ordered Si₀.₅Ge₀.₅ (space group Ama2, No. 40), uniaxial [010] strain of +1% by Tersoff (force field) -> energy difference ΔE with respect to the unstrained lattice 0.700 meV per atom, σ_uniaxial (tensile > 0) 1.062 GPa